AgS2Te (space group Pmn2_1)
functional: DFT (r2SCAN)
formation energy from the elements: -0.03 eV per atom

Hf2Ru (space group I4/mmm), on the lattice of Nb2Ru
functional: PBEsol+DMFT
largest persistent d-electron local moment in the paramagnet: 0.074 μB
max. instantaneous d moment: 1.456 μB
quasiparticle mass enhancement: 1.039

V2GaC (space group P63/mmc), +1.2% biaxial strain in the (10-10) plane
functional: hybrid DFT (HSE06)
cell volume per atom: 11.8 A^3/atom

Sc3InN4 (space group Pm-3m), +2% biaxial strain in the (001) plane
functional: DFT (PBEsol)
remark: without LO-TO splitting
top zone-centre optical mode: 551 cm-1